First-principles data

- FeMnCuNi in Pmmm: MACE-MPA-0 (machine-learned potential) (remark: not the ground state) formation energy 0.06 eV/atom
- In2GaAlSb4 in Fmm2: PBE volume 33.2 Å³/atom
- Sr3AgVO6 in R-3c: r²SCAN largest spin moment on one atom 0.000 μB
- NaSb in P6_3/mmc: r²SCAN density 3.282 g/cm³, mean distance to the nearest neighbour 2.984 Å, lattice constant a 5.324 Å, lattice constant c 5.968 Å, shortest distance from Na to another atom 2.984 Å [experiment: NaSb (monoclinic, P21/c): density 4.03 g/cm³ (calculated from crystal structure)]
- TiW2ZrSi4 in Pmm2: PBE volume 15.8 Å³/atom
- MgCd2S3 in P63mc, -2% biaxial strain in the (10-10) plane: r²SCAN lattice constant c 19.64 Å, density 3.972 g/cm³, mean distance to the nearest neighbour 2.481 Å, shortest distance from S to its first shell of neighbours 2.430 Å, longest distance from S to its first shell of neighbours 2.536 Å, strain normal to the (10-10) plane 2.253 %
- V2S2SeTe in P3m1: PBE+D3(BJ) volume 18.9 Å³/atom
- ordered Ge0.5Si0.5O2 in P2_1/c, biaxial ε_∥ = +2.4%, (010) plane: PBE volume 9.1 Å³/atom
- NiAs-type molybdenum mononitride in P6_3/mmc, uniaxially strained by -0.5% along [0001]: PBEsol mean transverse strain 0.154 %
- Ba2TiSnO6 in Fm-3m, biaxial ε_∥ = -2.4%, (001) plane: PBEsol static dielectric constant 31.4
- K2ZrMoO6 in P4/mmm, P = 4 GPa: PBEsol volume 12.9 Å³/atom
- Al4C2TeSe in R3m: r²SCAN+D3(BJ) volume 17.7 Å³/atom
- Be4I5Br3 in P1: r²SCAN+rVV10 theoretical band gap 4.69 eV
- CaCdGeP2 in P6_3mc: PBEsol formation energy -0.44 eV/atom
- Hf2Ge in I4/mcm, biaxial ε_∥ = -2%, (001) plane: PBE (remark: doubtful) energy relative to the unstrained cell 15.22 meV/atom
- tetragonal Ruddlesden–Popper La-4310, uniaxially strained by +1% along [001]: PBEsol (remark: doubtful) largest spin moment on one atom 0.108 μB
- AuCo4Al5 in Cm: PBEsol volume 13.3 Å³/atom
- Be2BiBr in P3m1: LDA (VWN) theoretical band gap 0.00 eV
- Mn6ZnSnC2 in P4/mmm: PBE theoretical band gap 0.00 eV
- In2AlGaS6 in R3: RPBE (remark: doubtful: it includes the strain energy of another functional's geometry) formation energy -0.52 eV/atom
- ordered PbS0.5Se0.5 in P4/mmm, biaxially strained by +2.4% in the (001) plane, cell otherwise fixed: SCAN energy relative to the unstrained cell 12.92 meV/atom, mean in-plane stress, positive in tension 3.051 GPa
- ordered Ga0.75Al0.25N in P-43m, biaxial ε_∥ = +1.6%, (001) plane: PBEsol lowest optical phonon at the zone centre (negative if imaginary) 188.3 cm⁻¹
- MgGaAlO4 in Imma, uniaxially strained by -2.4% along [100], zero transverse strain: PBE+D4 (remark: doubtful) hole mass (harmonic mean over directions) 1.599 m_e
- ordered Ta0.5Nb0.5Sb in Imm2: PBEsol lowest optical phonon at the zone centre (negative if imaginary) 107.5 cm⁻¹